With PET-OMat-S (machine-learned potential), we obtain for a neutral Be-on-Zn antisite in MgBeZn2O4 in I-42m (40-atom cell, from the pure elements) an energy of formation of -2.05 eV.
Calculations on a neutral S interstitial in Cs2Cd2SPo2 in C2/m (28-atom cell, from the pure elements) with DFT-PBEsol yield an energy of formation of 0.53 eV.
With PET-OMat-S (machine-learned potential), we obtain for a neutral C monovacancy (VC) (next to 3 Si and 1 Sn) in Sn₂Si₄C₃Ge₃ in P1, no. 1 (24-atom supercell, elemental reference states) an energy of formation of 0.23 eV.
Calculations on a neutral Ce monovacancy (VCe) in CeCr₂CSi₂ in P4/mmm, no. 123 (24-atom supercell, elemental reference states) with hybrid DFT (HSE06) (remark: doubtful: it includes the strain energy of another functional's geometry) yield an energy of formation of 4.86 eV.
With hybrid DFT (HSE06), we obtain for a neutral O interstitial in SrPtIn4 in P21/m (24-atom cell, from the pure elements) (remark: doubtful: it includes the strain energy of another functional's geometry) an energy of formation of -2.32 eV.
Calculations on a neutral Se vacancy (site 4 of 4) in Mg4CdZnSe6 in P2/m (24-atom cell, from the pure elements) with DFT-PBEsol (remark: doubtful) yield an energy of formation of 3.49 eV.
Calculations on a neutral O monovacancy (VO) in NpOS in P4/nmm, no. 129 (24-atom supercell, elemental reference states) with DFT-PBEsol (remark: doubtful) yield an energy of formation of 4.36 eV.
Calculations on a neutral Ni monovacancy (VNi) (next to 8 Ni and 4 Pd) in Pd₄Ni₅ in I4/mmm, no. 139 (supercell size: 27 atoms, chemical potential limit: Ni-rich) with hybrid DFT (HSE06) (remark: doubtful: it includes the strain energy of another functional's geometry) yield an energy of formation of 0.11 eV.
With PET-MAD-S 1.6 (machine-learned potential), we obtain for a neutral Nb monovacancy (VNb) in Nb₄Pd₅ in I4/mmm, no. 139 (supercell size: 27 atoms, chemical potential limit: Nb-rich) an energy of formation of 1.56 eV.
With r²SCAN+D4, we obtain for neutral C in an interstitial position (Cᵢ) in SrZnBi₂ in I4/mmm, no. 139 (32-atom supercell, elemental reference states) an energy of formation of 4.45 eV.
With MACE-MPA-0 (machine-learned potential), we obtain for a neutral Ni monovacancy (VNi) in RhNiAuIn in F4̄3m, no. 216 (32-atom supercell, elemental reference states) an energy of formation of 0.07 eV.
Calculations on a neutral Ag interstitial (Agᵢ) in Mg₃Y₃AuAgCu in P3, no. 143 (27-atom supercell, elemental reference states) with DFT-PBEsol yield an energy of formation of 1.28 eV.
With DFT (r2SCAN), we obtain for a neutral O vacancy (next to 1 Bi and 2 Cu) in Cu2Bi5O12 in C2/m (38-atom cell, from the pure elements) an energy of formation of 0.10 eV.
Calculations on a neutral Ga monovacancy (VGa) (site 1 of 4) in ordered Ga₀.₇Al₀.₃ in P1̄, no. 2 (supercell size: 30 atoms, chemical potential limit: Ga-rich) with hybrid DFT (HSE06) (remark: doubtful: it includes the strain energy of another functional's geometry) yield an energy of formation of -0.03 eV.
Calculations on a neutral Ni monovacancy (VNi) (11-fold site) in Ta₂Ni₅ in C2/c, no. 15 (supercell size: 28 atoms, chemical potential limit: Ni-rich) with TM (remark: doubtful: it includes the strain energy of another functional's geometry) yield an energy of formation of 2.03 eV.
With DFT (LDA), we obtain for a neutral Cd monovacancy (VCd) in Cd₂Hg₅Te₇ in I4̄m2, no. 119 (28-atom supercell, elemental reference states) (remark: doubtful: it includes the strain energy of another functional's geometry) an energy of formation of 2.57 eV.
With PET-OMat-S (machine-learned potential), we obtain for a neutral Ba monovacancy (VBa) in LiBa₄Ta₃O₁₂ in Im3̄m, no. 229 (40-atom supercell, elemental reference states) an energy of formation of 7.99 eV.
With hybrid DFT (HSE06), we obtain for a neutral Ti vacancy (next to 10 Ge) in Ti4GaGe7 in C2 (48-atom cell, from the pure elements) (remark: doubtful: it includes the strain energy of another functional's geometry) an energy of formation of 3.04 eV.
Calculations on a neutral Te monovacancy (VTe) (next to 3 Hg and 1 Zn) in ordered Mg₀.₂₅Hg₀.₂₅Zn₀.₅Te in P3m1, no. 156 (32-atom supercell, elemental reference states) with DFT-PBEsol yield an energy of formation of 1.79 eV.
Calculations on a neutral Si monovacancy (VSi) in BaNi₂Si in P6₃/mmc, no. 194 (32-atom supercell, elemental reference states) with DFT (LDA) (remark: doubtful: it includes the strain energy of another functional's geometry) yield an energy of formation of 3.77 eV.
Calculations on a neutral H interstitial in K2IrF6 in P-3m1 (27-atom cell, from the pure elements) with DFT (LDA) (remark: doubtful: it includes the strain energy of another functional's geometry) yield an energy of formation of -0.80 eV.
With MS-B86bl, we obtain for a neutral As monovacancy (VAs) in Cs₂K₂HgAs₂ in R3̄m, no. 166 (28-atom supercell, elemental reference states) (remark: doubtful: it includes the strain energy of another functional's geometry) an energy of formation of 2.16 eV.
With hybrid DFT (HSE06), we obtain for a neutral Ag-on-Zn antisite (AgZn) (site 1 of 2) in AgCuZn₂ in I4̄m2, no. 119 (36-atom supercell, elemental reference states) (remark: doubtful: it includes the strain energy of another functional's geometry) an energy of formation of 0.35 eV.
With PET-OMAD-S (machine-learned potential), we obtain for a neutral Nb vacancy (next to 5 Ge and 5 Pt) in NbPtGe in P21/m (36-atom cell, from the pure elements) an energy of formation of 0.58 eV.